Calculated properties

| Crystal | Case | Functional | Remark | Result |
|---|---|---|---|---|
| OSG (SiCOH) with one methyl group per Si atom (modeled as Si₂₂C₂₂O₃₃H₆₆) | one Ne atom, at one cell's bottleneck, centred 1.56 Å from the nearest atom of the undisturbed glass, closest contact Ne to H 2.48 Å | transition-state theory on r2SCAN+rVV10 | not checked against measurements; the glass is a bond-switching model; uncertain by an order of magnitude or more; a real film may be far more permeable | decimal logarithm of the permeability P (mol m⁻¹ s⁻¹ Pa⁻¹) of that simulation cell in the dilute-gas limit at 25 °C -13.7; decimal logarithm of the permeability P (mol m⁻¹ s⁻¹ Pa⁻¹) of that simulation cell in the dilute-gas limit at 200 °C -13.5; decimal logarithm of the permeability P (mol m⁻¹ s⁻¹ Pa⁻¹) of that simulation cell in the dilute-gas limit at 400 °C -13.4 |
| bond scission of adsorbed CH₂NCCH that gives CHCNCH* and H* on ruthenium (101̄1) | - | r2SCAN+rVV10//rev-vdW-DF2 | not checked against measurements | reaction energy E_rxn, non-interacting separate adsorbates 0.00 eV |